Simulation summary

r2SCAN meta-GGA predicts that substitutional Cl at the O site in amorphous InGaZnO4 quenched at 3 K/ps (Ga–O bond distances of 1.89, 1.89 and 1.92 Å at this oxygen site before the defect is introduced) (remark: a learned potential made the glass; not checked against measurements; one site in one model; includes a lasting rearrangement of the glass) has an E_CBM - E(+/-) of -0.93 eV.